Cd₃MgS₆Zn₂, thin film exposing the (10-10) face, ~12 Å thick ({11-20} of the parent hexagonal lattice) by DFT-PBEsol -> calculated band gap Eg 2.08 eV